Computed values

We ran DFT-r2SCAN on an O atom (bonded to 2 In and 2 Zn; 3.23 Å from the defect) at interstitial H (charge -1; as a hydroxyl; nearest metals Ga at 2.4 Å, In at 2.5 Å, In at 2.7 Å, In at 2.9 Å and In at 3.1 Å) in InGaZnO$_{4}$ in the amorphous phase (remark: such values missed their lab check; a learned potential made the glass; metals trap two of the electrons, and in HSE06 such forms are almost never as stable as charge +1; includes a lasting rearrangement of the glass; the sign means little, as η is near 1) and found that its ¹⁷O NMR quadrupolar coupling parameter C_Q is -1.00 MHz and its EFG asymmetry parameter η is 0.94.